Simulation summary

compound; functional; remark; result
Sc on Se's site in free-standing monolayer 2H-WSe2; HSE06; -; "stable charge state at midgap Fermi level 0.00 e; largest stable q (signed) 1 e; most negative thermodynamically stable charge -1 e"
Cl-on-S defect at an inner S position in a single layer of TiS₃ in vacuum; r2SCAN+rVV10; -; stable charge state at midgap Fermi level 1 e
an adatom of Al on free-standing monolayer SnO; rev-vdW-DF2; -; stable charge state at midgap Fermi level 0.00 e
Si on B's site beside an adatom of H in free-standing monolayer h-BN; r2SCAN+rVV10; -; stable charge state at midgap Fermi level 0.00 e
Ta substituting for W in an isolated 2H-WS₂ monolayer biaxially stretched by 4%; dielectric-dependent range-separated hybrid r2SCAN; a charge is only barely stable; "stable charge state at midgap Fermi level -1 e; largest stable q (signed) 1 e; most negative thermodynamically stable charge -1 e"
substitutional defect Al_Se in an unsupported InSe sheet one monolayer thick; rev-vdW-DF2; -; stable charge state at midgap Fermi level 0.00 e
OH on S's site in free-standing monolayer PdS2 (pentagonal); HSE06; -; "stable charge state at midgap Fermi level 0.00 e; largest stable q (signed) 1 e; most negative thermodynamically stable charge -1 e"
substrate-free 1L-GaS with one adsorbed Pd atom; HSE06; -; "stable charge state at midgap Fermi level 0.00 e; largest stable q (signed) 1 e; most negative thermodynamically stable charge -1 e"
interstitial B inside the layer in free-standing monolayer 1T-SnS2; dielectric-dependent range-separated hybrid r2SCAN; "a further charge may be stable; a charge is only barely stable"; "stable charge state at midgap Fermi level 1 e; largest stable q (signed) 2 e; most negative thermodynamically stable charge -1 e"
W substituting for Mo in an isolated 2H-MoS₂ monolayer biaxially stretched by 2%; dielectric-dependent range-separated hybrid r2SCAN; -; "stable charge state at midgap Fermi level 0.00 e; single stable charge state 0.00 e"